Calculated properties

With DFT-r2SCAN, we obtain for PtSb2 [P31m] (on the lattice of PtBi2) an average nearest-neighbor distance ⟨dNN⟩ of 2.697 Å and a mean Sb-site bond distance (CN = 3) of 2.714 Å.
With DFT-HSE06, we obtain for Ba2CaSn3O9 [P-3m1] (on the lattice of Ba2CaTi3O9) a calculated smallest valence-to-conduction band gap at the same k-point of 4.672 eV.
With DFT-PBEsol, we obtain for Nb1 O4 V1 [Cmmm] a maximum distance from Nb to its first-shell neighbors of 2.005 Å.
With DFT-PBEsol, we obtain for Lu1 Nb1 O4 [P-4m2] (remark: without LO-TO splitting) a top zone-centre optical mode of 643 cm^-1.
With r2SCAN+rVV10, we obtain for Cu1 O6 Pb2 Te1 [I4/m] (+1% biaxial strain in the (001) plane) an effective mass of electrons of 1.24 m_0.
With WC, we obtain for CdO [Fm-3m] (at 3 GPa) a calculated band gap of 0.0 eV. When CdO (Fm-3m) at ambient pressure is measured, the optical gap is 2.5 eV.
Calculations on S4 Se2 Sn2 Zr1 [P3m1] with PET-OMat-S+D3(BJ) (machine-learned potential) yield a cell volume per atom of 23 Å³/atom.
With DFT-r2SCAN, we obtain for ordered Al0.5In0.5P0.5As0.5 [R3m] (+0.8% biaxial strain in the (11-20) plane) an effective mass of electrons of 0.10 m_0.
With DFT (LDA), we obtain for W2MoSi6 [C222] a cell volume per atom of 13 Å³/atom.
With DFT-PBEsol, we obtain for Zr2WMo3N6 [P3m1] (+1% biaxial strain in the (11-20) plane) an average DOS within approximately ±0.4 eV of the Fermi level of 0.376 states/eV per atom, a strain energy per atom of 4.284 meV per atom and a mean in-plane stress (negative in compression) of 6.771 GPa.
Calculations on ordered Hf0.25Ti0.75O2 [Cmmm] with HSEsol yield a calculated band gap of 3.4 eV.
With DFT (LDA), we obtain for ordered PtGe0.5Si0.5 [Cm] a cell volume per atom of 15 Å³/atom.
Calculations on CsLiNb2O6 [R32] with DFT-PBE yield a calculated smallest valence-to-conduction band gap at the same k-point of 1.501 eV.
With PET-OMat-S (machine-learned potential), we obtain for Ge1 Sb2 Te4 [I-4m2] an enthalpy of formation of 0.0 eV/atom. Measurements on Ge1 Sb2 Te4 (phase not stated) find a formation enthalpy of -92 kJ/mol.
With DFT-PBEsol, we obtain for MoAg [Cmmm] (+1.2% uniaxial strain along [100]) an average DOS within approximately ±0.2 eV of the Fermi level of 0.658 states/eV per atom, an average Fermi velocity of 5.918 10⁵ m/s, a strain energy per atom of 0.166 meV per atom and a stress along the uniaxial loading direction (positive for tension) of 0.167 GPa.
Calculations on a 2D slab of Te2 W1 with Stillinger-Weber (force field) (remark: without LO-TO splitting) yield a top zone-centre optical mode of 264 cm^-1.
With MACE-MPA-0 (machine-learned potential), we obtain for RuCo3PtSi10 [Imm2] (remark: without LO-TO splitting) a top zone-centre optical mode of 378 cm^-1.
With GW (G₀W₀@PBE), we obtain for ordered Ba0.5Sr0.5TiO3 [P4/mmm] a calculated band gap of 3.2 eV. Experiment gives Ba0.5Sr0.5TiO3 (alloy, Pm-3m) an optical gap of 3.96 eV (film).
Calculations on ordered Sn1.5Si0.5C [P3m1] with rVV10 yield a calculated band gap of 0.0 eV.
Calculations on Hf1 N5 Nb2 Zr2 [R3m] (+0.8% biaxial strain in the (0001) plane) with DFT-r2SCAN yield a cell volume per atom of 12 Å³/atom.
Calculations on Li3 Zn1 [Fm-3m] with PET-OMat-S (machine-learned potential) yield a lowest zone-center optical phonon frequency (negative if imaginary) of 168.4 cm^-1.
With MACE-MPA-0 (machine-learned potential), we obtain for Nb1 P1 [I41md] (-2% biaxial strain in the (001) plane) a lowest zone-center optical phonon frequency (negative if imaginary) of 148.8 cm^-1.
With DFT-PBEsol, we obtain for La2V2O9 [C2/m] (at 2.5 GPa) (remark: doubtful: the gap is so narrow that the bands may be crossed or inverted) a calculated band gap of 0.0 eV.
With PET-OMat-S (machine-learned potential), we obtain for Fe2 Pd1 [C2/m] (remark: not the ground state; doubtful: it relaxed to a cell whose proportions differ from the given one's by over 8%) an enthalpy of formation of 0.0 eV/atom.